{"formula": "Sc2Zr17Cu6Ga3Si25S4", "sg": "Amm2", "xc": "r2SCAN", "formation enthalpy [eV/atom]": -0.80}
{"formula": "monoclinic YV31C31H", "sg": "#12", "xc": "r2SCAN", "formation enthalpy [eV/atom]": -0.51}
{"formula": "K6Ta3Ni3Zn4As10", "sg": "P-4m2", "xc": "r2SCAN+rVV10", "formation enthalpy [eV/atom]": -0.52}
{"formula": "Sr3Al3TaSi2O14", "sg": "P321", "xc": "r2SCAN", "formation enthalpy [eV/atom]": -3.33}
{"formula": "trigonal Cs2LiY3Se6", "sg": "#150", "xc": "r2SCAN+rVV10", "formation enthalpy [eV/atom]": -1.98}
{"formula": "La5Au2Bi3Sb2", "sg": "R3m", "xc": "r2SCAN+D4", "formation enthalpy [eV/atom]": -1.21}
{"formula": "KW3Si6", "sg": "C2/m", "xc": "r2SCAN+rVV10", "formation enthalpy [eV/atom]": -0.20}
{"formula": "orthorhombic KAs", "sg": "#19", "xc": "r2SCAN", "formation enthalpy [eV/atom]": -0.59, "experiment": "formation enthalpy = -102.9 kJ/mol, or -0.5332 eV/atom (298 K)"}
{"formula": "tetragonal Hf4Ti2Os4Pd3", "sg": "#139", "xc": "r2SCAN", "formation enthalpy [eV/atom]": -0.72}
{"formula": "trigonal YAu3Zn2", "sg": "#164", "xc": "r2SCAN", "formation enthalpy [eV/atom]": -0.56}
{"formula": "monoclinic B37N35", "sg": "#6", "xc": "r2SCANh", "formation enthalpy [eV/atom]": -1.29}
{"formula": "Mn3(AsO4)2", "sg": "P4332", "xc": "HSE06", "formation enthalpy [eV/atom]": -1.66, "experiment": "Mn3(AsO4)2 (phase not stated): formation enthalpy = -2366.3 kJ/mol (single crystal, 298.15 K)"}